Simulation summary

Task: estimate the DFT-r2SCAN result for trigonal barium strontium titanium oxide BaSr2Ti3O9 (space group P-3m1).
Answer: formation energy per atom -3.48 eV atom⁻¹

Task: estimate the DFT-PBEsol result for Ti2IrCo2Al (space group Amm2).
Answer: maximum first-shell bond length around aluminum 2.784 Å

Q: What does B3LYP+D3(BJ) give for tetragonal NaNbO2S (space group P4/mmm)?
A: The calculated VBM–CBM gap is 2.01 eV.

Task: estimate the PBE0@PBE result for a two-dimensional (2D) nanosheet of ordered MoS0.5Se1.5.
Answer: calculated VBM–CBM gap 2.68 eV

Q: What does DFT-PBEsol give for rhombohedral indium gallium zinc oxide InGaZnO4 (space group R3m) (ε_biax = +1% in the (0001) plane)?
A: The cell volume per atom is 11.8 A^3/atom.

Task: estimate the PW91 result for monoclinic Ba2TeO5 (space group C2/c) (remark: doubtful: it includes the strain energy of another functional's geometry).
Answer: formation energy per atom -2.08 eV atom⁻¹

Q: What does MACE-MPA-0 (machine-learned potential) give for hexagonal Ti3C2Ge (space group P63/mmc) ((0001) in-plane biaxial strain of +1.5%, no out-of-plane cell relaxation) (remark: without LO-TO splitting)?
A: The maximum zone-center phonon frequency (no LO-TO splitting) is 650 1/cm.
Experimentally, unstrained Ti3C2Ge (P63/mmc) has a highest zone-centre phonon of 664 cm⁻¹ (highest Raman-active mode, A1g, Raman spectroscopy).

Task: estimate the DFT (LDA) result for monoclinic Ga4Al2Sb2PN3 (space group Pm).
Answer: calculated VBM–CBM gap 0.00 eV

Task: estimate the SevenNet-l3i5 (machine-learned potential) result for trigonal RuVCN (space group P3m1).
Answer: formation energy per atom -0.17 eV atom⁻¹

Q: What does PBE+D3(BJ) give for orthorhombic chromium oxide CrO3 (space group Ama2) (remark: without LO-TO splitting)?
A: The maximum zone-center phonon frequency (no LO-TO splitting) is 1050 1/cm.

Q: What does DFT-PBE give for Pb2ZrTiO6 (space group I4/m)?
A: The hole eff. mass (directional harmonic avg.) is 0.676 m₀.

Task: estimate the DFT (LDA) result for orthorhombic MgSiN2 (space group Pna21) (+3% biaxial strain in the (010) plane, other dimensions held).
Answer: hole eff. mass (directional harmonic avg.) 1.357 m₀, strain-induced change in total energy 22.78 meV per atom and average in-plane stress (tensile positive) 11.02 GPa

Task: estimate the PET-MAD-S 1.6 (machine-learned potential) result for monoclinic niobium platinum selenide NbPtSe4 (space group C2/m) (remark: doubtful: it includes the strain energy of another functional's geometry).
Answer: formation energy per atom -0.57 eV atom⁻¹

Task: estimate the PBE+D3(BJ) result for W3ReS4Se4 (space group P3m1) (at 4 GPa).
Answer: cell volume per atom 17.4 A^3/atom

Q: What does DFT (LDA) give for tetragonal strontium lead titanium oxide SrPbTi2O6 (space group P4/mmm)?
A: The cell volume per atom is 11.6 A^3/atom.

Task: estimate the DFT (LDA) result for tetragonal ordered Cd0.5Hg0.5Se (space group P-4m2) (remark: doubtful).
Answer: second-order elastic constant C44 15.56 GPa, νH 0.415, polycrystalline longitudinal elastic wave velocity vl 3.300 km s⁻¹, polycrystalline shear wave velocity 1.258 km s⁻¹ and elastic-constant Debye temperature TD 140.2 K

Q: What does DFT-r2SCAN give for MgCdTe2 (space group P3m1)?
A: The cell volume per atom is 34.5 A^3/atom.

Task: estimate the DFT-r2SCAN result for monoclinic indium gallium yttrium nitride In2GaYN4 (space group Pm) (at p = 3 GPa).
Answer: cell volume per atom 14.7 A^3/atom

Q: What does PW91 give for orthorhombic In3AlN2Sb2 (space group Pmm2) (uniaxially strained by -2.4% along [010])?
A: The D(E) averaged from about 0.2 eV below to about 0.2 eV above EF is 0.371 states/eV per atom.

Task: estimate the EAM (force field) result for monoclinic Co-Ni-Cu compound Co2Ni3Cu2 (space group Cm).
Answer: lowest zone-centre optic mode frequency (negative when imaginary) 119.8 1/cm

Task: estimate the DFT-PBEsol result for orthorhombic scandium indium aluminum nitride Sc2InAl2N5 (space group Immm) (at p = 4.5 GPa).
Answer: calculated VBM–CBM gap 1.29 eV

Task: estimate the r2SCAN+SOC result for tetragonal indium selenide InSe (space group I4/mcm) (cell parameters taken from InTe).
Answer: lowest zone-centre optic mode frequency (negative when imaginary) -45.73 1/cm

Task: estimate the DFT-PBEsol result for monoclinic Co-Ni-Cu compound CoNiCu (space group C2) (ε_biax = -1.5% in the (010) plane) (remark: doubtful).
Answer: strain-induced change in total energy 6.025 meV per atom

Q: What does DFT-PBEsol give for cubic lutetium vanadium oxide LuVO3 (space group Pm-3m) (cell parameters taken from PrVO3) (remark: doubtful)?
A: The magnetic moment per atom is 0.12 μB per atom.